Computed values

At the HISS level, TaPd (space group P4/nmm, tetragonal) shows a lowest zone-center optical phonon frequency (negative if imaginary) of 143.2 cm^-1. At the PBEsol level, ScSbCr$_{2}$O$_{6}$ (space group R3, rhombohedral) (remark: not the ground state) shows a lowest zone-center optical phonon frequency (negative if imaginary) of 127.4 cm^-1.